Calculated properties

the transition state for diffusion of N into the Mo(110) surface, 1.8 N atoms/nm², between its most stable site on the surface and that up to 2.15 Å deep
functional: rev-vdW-DF2
maximal displacement magnitude among host atoms: 0.52 Å
energy penalty for host lattice deformation: 1.24 eV

subsurface N interstitial in Ru(10-10), 1.4 N nm⁻², minimum-energy subsurface site no deeper than 2.15 Å
functional: rev-vdW-DF2
maximal displacement magnitude among host atoms: 0.90 Å
energy penalty for host lattice deformation: 1.80 eV